Calculated properties

When a 7-layer stack of MoSe2 in AbA BcB CaC AbA BcB CaC AbA stacking (sites lettered from the bottom, anions in capitals) is calculated with rev-vdW-DF2 (remark: not checked against measurements; sensitive to the choice of valence shells), the interlayer binding energy per interface is 22.61 meV Å⁻².
When ML WSe₂ atop polar ML CuBiP₂Se₆ (2×2 stacked on 1×1, lattice mismatch accommodated by straining the polar layer, polarized away from WSe₂ with its Cu on the far side) is calculated with r2SCAN+rVV10 (remark: not checked against measurements), the interlayer BE is 16.14 meV Å⁻², the d_int (distance between the layers' facing atomic planes) is 3.440 Å, the step in the planar-averaged electrostatic potential, upper vacuum minus lower is -0.277 V and the interfacial electron transfer from the polar layer to the WSe₂ layer is 0.05 ×10¹² cm⁻².
We ran rev-vdW-DF2 on a bilayer of HfSSe (S-Hf-Se from the bottom) on ZrS2 sliding from AbC AbC to AbC BcA stacking (sites lettered from the bottom, anions in capitals, strained to a common lattice) (remark: not checked against measurements; sensitive to the choice of valence shells) and found that its interlayer binding energy for AbC AbC stacking is 19.06 meV Å⁻², its interlayer sliding barrier out of the AbC AbC stacking is 30.28 meV per unit cell, its area-normalized sliding barrier from AbC AbC stacking is 2.600 meV Å⁻², its sliding barrier starting from the AbC BcA stacking configuration is 2.63 meV per unit cell and its ideal interlayer shear strength for sliding from AbC AbC stacking is 473 MPa.
When an antiparallel bilayer of CdI2-type ZnCl2 on GaS sliding from AbbA BaC to AbbA CbA stacking (sites lettered from the bottom, anions in capitals, strained to a common lattice) is calculated with optB86b-vdW (remark: not checked against measurements; this method probably binds layers somewhat too strongly), the interlayer binding energy (in AbbA CbA stacking) is 17.77 meV/Å², the interlayer sliding barrier from the AbbA CbA stacking is 11.66 meV per unit cell, the sliding barrier per area (out of AbbA CbA stacking) is 1.055 meV/Å² and the sliding barrier out of AbbA BaC stacking is 11.00 meV per unit cell.
When a bilayer of GaSe-type GaInTe2 (Te-Ga-In-Te from the bottom) on GaSe-type GaInTe2 (Te-In-Ga-Te from the bottom) sliding from AbbA BccB to AbbA CaaC stacking (stacking listed bottom to top, anions in uppercase) is calculated with LDA (remark: not checked against measurements; the LDA lacks long-range dispersion), the interlayer BE is 10.53 meV Å⁻².
We ran LDA on a MoSi₂N₄ homobilayer, layers parallel, sliding from AbBcBbA BcCaCcB into AbBcBbA CaAbAaC stacking (biaxial strain ε = +2%, site order: bottom to top, uppercase = anion) (remark: not checked against measurements; the LDA lacks long-range dispersion) and found that its interlayer BE is 9.65 meV Å⁻².
We ran optB86b-vdW on a 4-layer stack of BN in Ab Ca Ab Bc stacking (stacking listed bottom to top, anions in uppercase) (remark: not checked against measurements; this method probably binds layers somewhat too strongly) and found that its interlayer binding energy per interface is 25.34 meV Å⁻².
When SnSSe(S-Sn-Se)/HfSe₂ on sliding AbC AcB → AbC BaC, SnSSe on top and its atoms listed from the bottom (anion positions in capital letters, lowest plane first, strained to remove the lattice mismatch) is calculated with rev-vdW-DF2 (remark: not checked against measurements; rough, as the gap is nearly or fully closed; sensitive to the choice of valence shells), the interlayer adhesion energy in AbC AcB stacking is 18.04 meV Å⁻², the ΔE_slide out of the AbC AcB stacking configuration is 19.98 meV per unit cell, the sliding barrier per area out of AbC AcB stacking is 1.645 meV Å⁻², the ΔE_slide out of the AbC BaC stacking configuration is 11.74 meV per unit cell and the τ_max for interlayer sliding out of AbC AcB stacking is 367 MPa.
We ran LDA on an antiparallel bilayer of GaSe-type AlSe sliding from AbbA BaaB to AbbA CbbC stacking (stacking listed bottom to top, anions in uppercase) (remark: not checked against measurements; the LDA lacks long-range dispersion) and found that its interlayer binding energy (in AbbA BaaB stacking) is 8.23 meV/Å².
We ran r2SCAN+rVV10 on a SnSe₂-supported SnSSe layer (Se-Sn-S bottom to top) under the AbC AbC → AbC BcA sliding transition (anion positions in capital letters, lowest plane first, strained to remove the lattice mismatch) (remark: not checked against measurements) and found that its interlayer binding energy for AbC AbC stacking is 16.16 meV Å⁻², its interlayer sliding barrier out of the AbC AbC stacking is 23.41 meV per unit cell, its area-normalized sliding barrier from AbC AbC stacking is 1.898 meV Å⁻², its sliding barrier starting from the AbC BcA stacking configuration is 8.82 meV per unit cell and its ideal interlayer shear strength for sliding from AbC AbC stacking is 377 MPa.
When a 5-layer stack of WSe2 in AbA BcB CbC BaB AbA stacking (sites lettered from the bottom, anions in capitals) is calculated with optB86b-vdW (remark: not checked against measurements; sensitive to the choice of valence shells), the interlayer binding energy per interface is 25.13 meV Å⁻².
We ran r2SCAN+rVV10 on ML PtS₂ atop polar ML CuGaP₂Se₆ (√3×√3 PtS₂ on the Cu-free side of the 1×1 polar layer, rotated 30°, polar layer strained to match and polarized away from the interface) (remark: not checked against measurements; the polarity is only the starting one, as the polar layer doesn't keep both) and found that its interlayer BE is 19.31 meV Å⁻², its d_int (distance between the layers' facing atomic planes) is 3.090 Å, its step in the planar-averaged electrostatic potential, upper vacuum minus lower is -0.403 V and its interfacial electron transfer from the polar layer to the PtS₂ layer is 12.04 ×10¹² cm⁻².
We ran optB86b-vdW on PtSSe(S-Pt-Se)/ZrS₂ on sliding AbC AcB → AbC BaC, PtSSe on top and its atoms listed from the bottom (anion positions in capital letters, lowest plane first, strained to remove the lattice mismatch) (remark: not checked against measurements; sensitive to the choice of valence shells) and found that its interlayer adhesion energy in AbC AcB stacking is 22.10 meV Å⁻², its ΔE_slide out of the AbC AcB stacking configuration is 19.97 meV per unit cell, its sliding barrier per area out of AbC AcB stacking is 1.741 meV Å⁻², its ΔE_slide out of the AbC BaC stacking configuration is 11.89 meV per unit cell and its τ_max for interlayer sliding out of AbC AcB stacking is 378 MPa.
We ran optB86b-vdW on a bilayer of H-WSeTe (Se-W-Te from the bottom) sliding from AbA BcB to AbA CaC stacking (stacking listed bottom to top, anions in uppercase) (remark: not checked against measurements; sensitive to the choice of valence shells) and found that its interlayer binding energy (in AbA BcB stacking) is 25.37 meV/Å², its energy barrier to interlayer sliding away from AbA BcB stacking order is 22.17 meV per unit cell, its sliding barrier per area (out of AbA BcB stacking) is 2.201 meV/Å², its barrier to in-plane interlayer translation out of AbA CaC stacking is 14.00 meV per unit cell and its peak interlayer shear stress (out of AbA BcB stacking) is 540 MPa.
We ran r2SCAN+rVV10 on a 4-layer stack of GaSe in AbbA BccB CaaC BccB stacking (sites lettered from the bottom, anions in capitals) (remark: not checked against measurements) and found that its interlayer binding energy per interface is 15.01 meV Å⁻², its potential step ΔV (upper minus lower vacuum) is -17.6 mV and its 2D polarization P_z (+z upward, normal to the layers) is -0.156 pC/m.
We ran rev-vdW-DF2 on a heterostructure of GaSe-type monolayer AlTe on polar monolayer α-In₂Se₃ (1×1 to 1×1 matching with the polar layer strained, dipole pointing at GaSe-type AlTe on the fourfold side) (remark: not checked against measurements; sensitive to the choice of valence shells) and found that its interlayer BE is 16.49 meV Å⁻² and its d_int (distance between the layers' facing atomic planes) is 3.160 Å.
When a bilayer of ZrSSe (Se-Zr-S from the bottom) on GaSe sliding from AbbA BaC to AbbA CbA stacking (anion positions in capital letters, lowest plane first, strained to remove the lattice mismatch) is calculated with rev-vdW-DF2 (remark: not checked against measurements; sensitive to the choice of valence shells), the interlayer binding energy (in AbbA CbA stacking) is 18.23 meV/Å², the interlayer sliding barrier from the AbbA CbA stacking is 26.01 meV per unit cell, the sliding barrier per area (out of AbbA CbA stacking) is 2.138 meV/Å², the sliding barrier out of AbbA BaC stacking is 6.64 meV per unit cell and the peak interlayer shear stress (out of AbbA CbA stacking) is 436 MPa.
When a SnSe₂-supported ZrSSe layer (S-Zr-Se bottom to top) under the AbC AbC → AbC BcA sliding transition (anion positions in capital letters, lowest plane first, strained to remove the lattice mismatch) is calculated with LDA (remark: not checked against measurements; the LDA lacks long-range dispersion), the interlayer binding energy for AbC AbC stacking is 11.96 meV Å⁻².
We ran optB86b-vdW on a vertical heterostructure of bottom MoS₂ (AbA), middle WS₂ (BaB) and top WS₂ (AcA) monolayers (anion positions in capital letters, lowest plane first, strained to remove the lattice mismatch) (remark: not checked against measurements; this method probably binds layers somewhat too strongly) and found that its interlayer binding energy per interface is 25.11 meV Å⁻².
We ran LDA on ZrSSe(Se-Zr-S)/HfSe₂ on sliding AbC AcB → AbC BaC, ZrSSe on top and its atoms listed from the bottom (anion positions in capital letters, lowest plane first, strained to remove the lattice mismatch) (remark: not checked against measurements; rough, as the gap is nearly or fully closed; the LDA lacks long-range dispersion) and found that its interlayer adhesion energy in AbC BaC stacking is 12.14 meV Å⁻².
When a bilayer of GaSe-type Ga2SSe (S-Ga-Ga-Se from the bottom) on H-MoTe2 sliding from AbA BccB to AbA CaaC stacking (anion positions in capital letters, lowest plane first, strained to remove the lattice mismatch) is calculated with rev-vdW-DF2 (remark: not checked against measurements; sensitive to the choice of valence shells), the interlayer binding energy (in AbA BccB stacking) is 18.75 meV/Å², the sliding barrier (out of AbA BccB stacking) is 23.03 meV per unit cell, the sliding barrier per area (out of AbA BccB stacking) is 2.049 meV/Å², the sliding barrier (out of AbA CaaC stacking) is 9.86 meV per unit cell and the peak interlayer shear stress (out of AbA BccB stacking) is 450 MPa.
We ran optB86b-vdW on a bilayer of BiTeCl (Te-Bi-Cl from the bottom) sliding from AbC AbC to AbC BcA stacking (stacking listed bottom to top, anions in uppercase) (remark: not checked against measurements; sensitive to the choice of valence shells) and found that its interlayer binding energy for AbC AbC stacking is 16.60 meV Å⁻², its interlayer sliding barrier out of the AbC AbC stacking is 24.44 meV per unit cell, its area-normalized sliding barrier from AbC AbC stacking is 1.573 meV Å⁻², its sliding barrier starting from the AbC BcA stacking configuration is 17.82 meV per unit cell and its ideal interlayer shear strength for sliding from AbC AbC stacking is 318 MPa.
We ran LDA on a bilayer of H-WSTe (S-W-Te from the bottom) sliding from AbA BaB to AbA CbC stacking (stacking listed bottom to top, anions in uppercase) (remark: not checked against measurements; rough, as the gap is nearly or fully closed; the LDA lacks long-range dispersion) and found that its interlayer E_b (AbA BaB) is 15.05 meV Å⁻².
We ran LDA on a GaSe-type Ga₂SeTe homobilayer with Te-terminated inner faces, Se-terminated outer faces and Ga pairs mid-layer, sliding from the AbbA BccB to the AbbA CaaC stacking (stacking listed bottom to top, anions in uppercase) (remark: not checked against measurements; the LDA lacks long-range dispersion) and found that its interlayer BE is 10.02 meV Å⁻².
When ML WS₂ atop polar ML CuInP₂S₆ ((2×2)/(1×1) supercell, lattice mismatch taken up by the polar layer, its dipole and Cu side facing WS₂) is calculated with optB86b-vdW (remark: not checked against measurements; this method probably binds layers somewhat too strongly), the interlayer BE is 20.83 meV Å⁻².
When monolayer InS isostructural with GaSe, on a monolayer of polar In₂S₃ isostructural with α-In₂Se₃ (1×1 to 1×1 matching with the polar layer strained, dipole pointing at GaSe-type InS on the fourfold side) is calculated with optB86b-vdW (remark: not checked against measurements; this method probably binds layers somewhat too strongly), the interlayer BE is 19.08 meV Å⁻².
We ran optB86b-vdW on 3L-MoS₂ in the AbA-BcB-CbC configuration (stacking listed bottom to top, anions in uppercase) (remark: not checked against measurements; this method probably binds layers somewhat too strongly) and found that its interlayer binding energy per interface is 25.24 meV Å⁻².
We ran r2SCAN+rVV10 on monolayer ZrS2 on a polar monolayer of CuInP2Se6 (√3×√3 on 1×1 cells, rotated by 30°, the polar layer strained to fit, the polar layer's dipole towards ZrS2, which lies on its side with the Cu) (remark: not checked against measurements) and found that its interlayer BE is 17.65 meV Å⁻², its d_int (distance between the layers' facing atomic planes) is 3.150 Å, its step in the planar-averaged electrostatic potential, upper vacuum minus lower is 0.241 V and its interfacial electron transfer from the polar layer to the ZrS₂ layer is 4.00 ×10¹² cm⁻².
When a bilayer of HfSSe (Se-Hf-S from the bottom) on SnS2 sliding from AbC AcB to AbC BaC stacking (sites lettered from the bottom, anions in capitals, strained to a common lattice) is calculated with LDA (remark: not checked against measurements; the LDA lacks long-range dispersion), the interlayer adhesion energy in AbC BaC stacking is 11.89 meV Å⁻².
We ran optB86b-vdW on a bilayer of boron phosphide on MoSSe (S-Mo-Se from the bottom) sliding from AbA Ba to AbA Cb stacking (anion positions in capital letters, lowest plane first, strained to remove the lattice mismatch) (remark: not checked against measurements; sensitive to the choice of valence shells) and found that its interlayer binding energy (in AbA Cb stacking) is 24.91 meV/Å², its sliding barrier (out of AbA Cb stacking) is 24.65 meV per unit cell, its sliding barrier per area (out of AbA Cb stacking) is 2.749 meV/Å², its sliding barrier (out of AbA Ba stacking) is 0.60 meV per unit cell and its peak interlayer shear stress (out of AbA Cb stacking) is 519 MPa.
When a 5-layer stack of H-MoTe2 in AbA BcB CaC AbA CaC stacking (stacking listed bottom to top, anions in uppercase) is calculated with LDA (remark: not checked against measurements; the LDA lacks long-range dispersion), the interlayer binding energy per interface is 13.65 meV Å⁻².
When a van der Waals heterostructure of monolayer MoS₂ on polar monolayer Ga₂S₃ (α-In₂Se₃ structure) (30°-twisted 2×2-on-√3×√3 heterostructure, misfit strain in the polar layer, its octahedral side in contact, its dipole directed away from MoS₂) is calculated with optB86b-vdW (remark: not checked against measurements; this method probably binds layers somewhat too strongly), the interlayer BE is 18.93 meV Å⁻².